Relaxed structures from a DFT study of these cases:
- an N dangling bond (backed by two Si) with added F near the interface of Si3N4 on the polar faces of Al0.25Ga0.75N
- an N dangling bond (backed by two Si) near the interface of Si3N4 on the polar faces of Al0.25Ga0.75N

They can include metastable forms and reference structures, such as a clean host or a free molecule. Learned potentials proposed many of the starting structures, and made any amorphous part.

A periodic cell (Al20FGa55H20N146Si50, charge -1, net moment 1 μB), relaxed in HSE06:
292
Lattice="11.4786 0 0 -0.4415 11.4701 0 -0.3003 -0.2072 23.7841" pbc="T T T"
H 7.176 10.377 0.03
N 10.172 1.218 0.504
N 0.029 6.636 0.531
N 9.167 4.411 0.686
N 3.819 2.727 0.834
N 0.744 3.53 0.836
N 6.078 5.042 0.794
N 2.112 8.911 0.848
N 10.55 9.69 0.825
N 4.299 11.084 0.78
N 6.976 1.998 0.853
N 8.297 7.378 0.927
N 5.233 8.054 0.924
N 1.62 0.427 0.969
N 3.089 5.82 0.989
N 7.45 10.44 1.001
Ga 8.732 2.509 1.245
Ga 10.128 7.862 1.324
Al 9.234 10.976 1.309
Ga 6.519 0.294 1.442
Ga 3.355 0.907 1.422
Al 0.394 1.693 1.365
Ga 5.667 3.209 1.404
Ga 10.944 4.878 1.389
Ga 7.827 5.582 1.442
Ga 1.772 7.062 1.373
Al 0.825 10.198 1.423
Ga 2.57 4.1 1.454
Al 4.756 6.281 1.464
Ga 6.982 8.641 1.537
Ga 3.891 9.342 1.497
N 9.214 10.939 3.233
N 0.347 1.763 3.28
N 8.785 2.523 3.265
N 10.956 4.853 3.308
N 10.095 7.846 3.292
N 0.851 10.081 3.332
N 6.515 0.209 3.389
N 3.484 0.961 3.38
N 5.647 3.331 3.37
N 2.564 4.059 3.408
N 7.82 5.552 3.372
N 4.819 6.338 3.386
N 1.721 7.12 3.375
N 3.886 9.327 3.426
N 6.94 8.621 3.451
Ga 1.679 0.453 3.91
Ga 10.086 1.245 3.94
Ga 6.988 2.023 3.924
Al 3.032 5.835 3.913
Ga 10.535 9.651 3.927
Ga 3.892 2.76 3.989
Ga 0.794 3.528 3.965
Ga 9.196 4.292 3.951
Al 6.081 5.062 3.977
Ga -0.043 6.612 3.991
Ga 8.323 7.347 3.972
Al 5.208 8.086 4.015
Al 2.129 8.858 3.998
Ga 7.443 10.439 3.97
Ga 4.331 11.149 4.037
N 2.992 5.844 5.847
N 1.688 0.461 5.889
N 10.091 1.226 5.895
N 6.981 1.96 5.903
N 3.887 2.751 5.933
N 0.768 3.545 5.921
N 9.247 4.301 5.904
N 6.102 5.045 5.864
N -0.038 6.559 5.943
N 8.329 7.361 5.912
N 5.187 8.131 5.895
N 2.157 8.852 5.9
N 10.528 9.651 5.881
N 7.417 10.455 5.924
N 4.36 11.13 5.989
Al 6.541 0.214 6.529
Ga 8.756 2.498 6.51
Ga 5.661 3.259 6.531
Ga 2.563 4.053 6.521
Al 10.977 4.801 6.524
Ga 7.868 5.558 6.497
Ga 4.766 6.32 6.514
Al 1.717 7.093 6.49
Ga 10.107 7.874 6.532
Ga 6.97 8.644 6.505
Al 3.888 9.365 6.523
Ga 0.825 10.147 6.545
Ga 9.205 10.916 6.543
Ga 3.445 0.965 6.564
Ga 0.379 1.738 6.554
N 6.534 0.212 8.434
N 10.99 4.785 8.419
N 7.824 5.548 8.432
N 1.724 7.089 8.381
N 6.942 8.62 8.448
N 3.919 9.323 8.411
N 3.418 0.998 8.525
N 0.413 1.697 8.525
N 8.755 2.497 8.452
N 5.627 3.281 8.49
N 2.608 4.004 8.482
N 4.822 6.31 8.474
N 10.103 7.906 8.473
N 0.842 10.185 8.517
N 9.208 10.909 8.494
Ga 9.197 4.305 9.028
Ga -0.042 6.597 9.024
Ga 8.311 7.353 9.015
Al 5.218 8.083 9.029
Ga 10.085 1.23 9.108
Ga 6.977 1.996 9.088
Al 3.894 2.754 9.106
Ga 0.843 3.51 9.134
Al 6.103 5.028 9.053
Ga 3.019 5.808 9.095
Ga 2.151 8.852 9.109
Ga 7.423 10.403 9.085
Ga 4.306 11.128 9.062
Al 1.712 0.448 9.165
Ga 10.556 9.688 9.193
N 9.197 4.304 10.95
N 6.128 4.991 10.946
N -0.02 6.631 10.945
N 8.343 7.369 10.92
N 5.207 8.073 10.915
N 10.068 1.285 11.049
N 3.902 2.758 11.004
N 2.964 5.831 11.042
N 7.428 10.4 11.045
N 4.261 11.037 10.998
N 1.68 0.44 11.082
N 7.038 1.976 11.054
N 0.823 3.488 11.13
N 2.177 8.798 11.074
N 10.555 9.744 11.209
Ga 10.97 4.854 11.528
Ga 6.462 0.163 11.583
Al 0.353 1.698 11.647
Al 8.786 2.569 11.575
Ga 5.668 3.219 11.636
Ga 7.862 5.609 11.585
Ga 4.782 6.26 11.569
Ga 10.096 7.888 11.603
Ga 6.98 8.581 11.562
Al 3.926 9.255 11.605
Ga 3.469 0.955 11.704
Al 1.666 7.063 11.672
Ga 2.608 4.048 11.803
Ga 9.129 11.018 11.761
Ga 0.942 10.107 11.87
H 0.244 1.5 13.225
H 3.663 1.102 13.278
N 6.098 0.03 13.408
N 8.948 2.929 13.378
N 6.976 8.239 13.436
N 10.805 5.18 13.454
N 8.086 5.746 13.495
N 5.011 6.083 13.463
N 1.385 7.145 13.536
N 9.987 7.793 13.491
N 4.056 8.671 13.551
N 5.583 3.124 13.733
N 2.962 4.26 13.68
N 9.033 -0.017 13.795
N 1.572 9.822 13.808
H 6.555 3.376 13.943
H -0.005 4.521 13.882
Si 9.161 4.545 13.931
H 4.262 9.6 13.95
Si 8.392 7.391 14.009
Si 5.49 7.594 14.05
Si -0.216 6.825 14.113
Si 4.565 4.633 14.241
H 0.477 2.652 14.324
Si 2.377 8.331 14.31
H 9.328 10.962 14.353
Si 5.628 1.344 14.463
Si 6.958 11.173 14.468
Si 8.858 1.708 14.564
N 0.578 3.388 15.029
N 7.283 1.365 15.137
Si 0.917 10.604 15.111
Si 2.202 3.892 15.159
N 1.555 0.806 15.388
N 10.691 10.657 15.522
N 9.214 4.303 15.595
N 4.657 0.463 15.74
N 10.126 1.834 15.745
N 3.411 2.745 15.741
N 8.462 7.844 15.709
N 6.546 10.12 15.705
N 5.687 7.625 15.759
N -0.378 6.782 15.86
Si 10.628 3.455 16.036
N 4.735 4.819 15.969
N 2.789 8.018 15.989
Si -0.073 0.811 16.131
Si 3.052 1.184 16.157
H 9.044 5.093 16.201
N 1.972 5.235 16.291
Si 7.03 8.58 16.301
Si 9.808 7.578 16.742
Si 4.357 7.91 16.731
N 1.288 10.01 16.74
Si 5.242 10.821 16.725
H 6.468 2.012 16.914
Si 4.613 3.317 16.889
Si 0.505 5.755 17.012
Si 3.475 5.365 17.084
Si -0.36 10.2 17.145
N 4.214 9.55 17.348
Si 2.5 9.137 17.442
N 11.077 4.233 17.464
N 5.8 2.355 17.607
H 6.824 6.015 17.656
N -0.118 0.321 17.848
N 2.639 1.355 17.81
N 10.309 8.91 17.779
N 6.757 0.013 17.907
N 9.401 6.428 17.933
N 4.044 6.709 17.953
N 7.102 8.785 18.008
N 3.554 3.985 18.092
H 2.113 0.604 18.229
N 0.593 6.772 18.432
Si 7.929 5.977 18.629
Si 7.366 10.43 18.749
Si 2.672 2.738 18.816
N 9.725 2.24 18.943
Si 10.078 3.91 18.903
Si 6.163 1.238 19.092
H 8.729 2.193 19.094
N 8.352 4.438 19.243
Si 10.557 6.535 19.222
N 2.112 8.849 19.186
Si 10.401 0.696 19.268
N 9.027 10.668 19.351
Si 6.513 8.146 19.549
Si 10.126 9.299 19.486
Si 4.251 6.357 19.688
F 7.659 0.834 19.846
N 1.245 3.05 19.783
Si 1.581 7.282 19.79
N 5.045 -0.011 19.865
N 10.931 5.014 19.93
N 3.667 2.384 20.134
N 5.365 5.034 20.089
N 2.543 5.886 20.122
N 7.482 6.848 20.068
N 4.894 7.989 20.105
N 6.245 2.654 20.222
N 9.874 7.784 20.177
N 6.682 9.754 20.192
Si 7.04 4.146 20.322
N 2.177 0.327 20.363
N -0.001 9.889 20.44
Si 1.746 10.078 20.429
Si 1.113 4.67 20.457
Si 4.803 3.481 20.615
Si 3.811 0.789 20.664
Si 4.812 9.786 20.658
Si 1.159 1.621 20.889
H -0.368 10.706 20.947
N 11.029 0.946 20.992
Si 8.665 7.312 21.311
N 0.682 7.375 21.409
H 0.145 8.241 21.368
N 3.164 9.896 21.53
Si 7.268 9.986 21.817
N 8.697 -0.009 22.109
N 7.324 4.383 22.064
N 0.771 4.832 22.179
N 9.549 5.998 22.205
N 8.102 8.584 22.239
N 4.469 3.715 22.303
N 5.551 10.138 22.291
N 4.077 0.957 22.359
Si 9.874 1.222 22.397
N 1.662 2.31 22.394
N 10.107 3.019 22.395
Si -0.177 6.236 22.482
H 5.454 6.191 22.459
Si 8.944 4.394 22.691
Si 5.74 4.788 22.818
Si 4.066 10.844 22.808
Si 3.421 2.439 22.883
Si 0.364 3.352 22.888
H 1.884 8.694 23.613
H 10.209 9.475 23.587
H 7.94 7.367 23.698
H 4.963 7.894 23.689
